DFT results

Within r2SCAN+rVV10, C$_6$H$_{11}$Cl$_2$N$_3$O$_{10}$ (P$\bar{1}$) is found to have a mean C Bader volume of 9.6 Å³, a mean H Bader volume of 3.3 Å³, a mean O Bader volume of 16.4 Å³, a mean N Bader volume of 12.0 Å³ and a mean Cl Bader volume of 5.5 Å³.
KLiMgCl4 (P21/m) was studied in r2SCAN+rVV10, where its theoretical E$_g$ (direct) equals 5.61 eV.
Within r2SCAN, Sr$_2$CuRhO$_6$ (I4/m) is found to have a mean Sr Bader volume of 15.3 Å³, a mean Cu Bader volume of 7.9 Å³, a mean Rh Bader volume of 9.7 Å³ and a mean O Bader volume of 11.9 Å³.
La$_4$GaTeSe$_2$ (P2/m) was studied in r2SCAN+rVV10, where its La 5d partial density of states at the Fermi level per eV per La atom equals 0.70, its La 4f partial density of states at the Fermi level per eV per La atom equals 0.13, its Ga 4s partial density of states at the Fermi level per eV per Ga atom equals 0.003, its Ga 4p partial density of states at the Fermi level per eV per Ga atom equals 0.72, its Te 5s partial density of states at the Fermi level per eV per Te atom equals 0.002 and its Te 5p partial density of states at the Fermi level per eV per Te atom equals 0.064.